Computed values

When O5 Ru1 Y2 (P2₁/c, #14) is calculated with r2SCAN, the ρ_calc is 6.34 g/cc, the ΔE vs. competing phases is 93 meV/atom, the atomization energy per atom is 6.41 eV per atom and the N(EF) is 0.20 per eV per atom.
We ran r2SCAN on Ba2AgC (R-3m) and found that its ρ_calc is 4.17 g/cc, its ΔE vs. competing phases is 98 meV/atom, its atomization energy per atom is 3.73 eV per atom and its N(EF) is 0.56 per eV per atom.